Calculated properties

crystal, system, method, remark, harmonic wavenumber [cm⁻¹], harmonic wavenumber with deuterium substituted for the hydrogen atom of the defect [cm⁻¹]
alpha-gallium(III) nitride, "complex formed by a substitutional Be impurity at the Ga site and the H interstitial (Be_Ga–H_i), charge 0, C3v symmetry, local vibrational mode: the 5th highest of 5, 2-fold degenerate, in a phonon gap", r2SCAN, "its lab check passed, but had no case like this", 433, 415